Computed values

[PBEsol on r2SCAN geometries] TiN(001)/a-HfO2/TiN(001) MIM structure with 5.2 added oxygen atoms per nm², Si on Ti's site (0.9 Å outside the electrode's outer plane; nearest its centre are Si at 0.0 Å, O at 1.7 Å and O at 1.7 Å) in a stack (remark: atoms' shifts narrowly missed their lab check; one small model of the interface; the stack has a lower, rebuilt form; includes a wider rearrangement of the stack; atoms move off their sites): initial-state ΔBE(Ti 2p) due to the defect (single atom, higher ΔBE of 2 site types 3.3 Å from defect center) = 0.09 eV, initial-state Ti 2p BE with the defect minus that without it, for one atom 3.4 Å from the defect center = -0.09 eV, initial-state N 1s BE with the defect minus that without it, for one atom 3.4 Å from the defect center = -0.26 eV, initial-state O 1s BE with the defect minus that without it, for one atom 3.4 Å from the defect center = 0.01 eV, defect-induced N 1s XPS binding energy shift in the initial-state approximation, averaged over 2 atoms located 3.5 Å from the center of the defect = -0.31 eV, defect-induced Ti 2p core-level binding energy shift (initial-state approximation, single atom at 3.5 Å from the defect centre, 3rd highest in value of 3 groups there) = 0.12 eV
[PBEsol on r2SCAN geometries] MIM capacitor with TiN(001) electrodes, amorphous HfO2 and amorphous SiO2 dielectrics and 1.7 added O per nm², Al on Ti's site (in the electrode's outer plane against the amorphous HfO2; nearest its centre are Al at 0.0 Å, O at 1.9 Å and N at 2.0 Å) in a stack (remark: atoms' shifts narrowly missed their lab check; one small model of the interface): defect-induced Ti 2p XPS binding energy shift in the initial-state approximation, averaged over the 2 atoms forming the higher-valued of 2 sets located 3.0 Å from the center of the defect = 0.10 eV, initial-state Hf 4f BE with the defect minus that without it, for one atom 3.0 Å from the defect center = 0.06 eV, initial-state Ti 2p BE with the defect minus that without it, for one atom 3.1 Å from the defect center = -0.02 eV, initial-state Hf 4f BE with the defect minus that without it, for one atom 3.1 Å from the defect center = 0.01 eV